[DFT-LDA] Ag8Zn2Ga, (001) film, about 12 Å thick (on the ordered crystal's own axes): E_vac − EF = 4.53 eV
[SOGGA] La5AgZn4, (110) thin film, thickness ~8 Å, Au replacing the outermost Ag atoms: E_vac − EF = 3.12 eV
[HSE] TaNb5W2 [I4/mmm], (100) surface, 4.6 Å film: E_vac − EF = 4.59 eV
[GGA-PBEsol] BaCaAu2 [P4/mmm], (110) surface, 8.0 Å film: E_vac − EF = 2.68 eV